- La-doped m-HfO2 (P21/c), 6.25 cat% La, with 1.56% compensating O vacancies, -3% biaxial strain relative to the polar phase's (001) plane, lowest-energy orientation for this phase, one Hf30La2O63 SQS cell: PBEsol (remark: not checked against measurements) ΔE relative to the polar Pca2_1 film -21.4 meV per formula unit